Calculated properties

a-LaAlO3, reaction La-O + H2 → La-H + H-O of one molecule with one La-O bond, for cleavage of one typical La–O bond of length 2.68 Å, La center bound to 6 O, departing O bound to 1 Al and 3 La, angles at O of 92°, 100° and 141° to the bond by rev-vdW-DF2 on r2SCAN+rVV10 geometries (remark: the same calculation in r2SCAN+rVV10 missed its lab check on reaction energies; a learned potential made the glass; other bonds change too; the search is unsure in glasses with a metal; the attacked bond doesn't fully break) → reaction energy (from the free gas and the empty glass, negative if favourable) 1.55 eV
reaction Ru(chd)(CO)3* → Ru(cyclo[CH2CHCHCHCHCH])(CO)3* + H* on Ru(10-15), chd: 1,3-cyclohexadiene by RPBE//rev-vdW-DF2 (remark: this method puts whole depositions too far uphill; an adsorbate's ring lies on the surface, and has nearly left its metal) → reaction energy (each species adsorbed separately) -0.21 eV
decomposition of surface-bound CHCHCCHCO to surface-bound CHCHCCHC and oxygen adatom on Ir(100) by r2SCAN+rVV10//rev-vdW-DF2 (remark: not checked against measurements) → reaction energy (each species adsorbed separately) 0.11 eV
reaction Al(CH3CH(CH2)CH3)3Cl* + Cu* → Al(CH3CH(CH2)CH3)2Cl* + Cu(CH3CH(CH2)CH3)* on Al/Cu-terminated η2-CuAl(001) (axes b < c < a) by RPBE//rev-vdW-DF2 (remark: this method puts whole depositions too far uphill) → reaction energy (each species adsorbed separately) -0.64 eV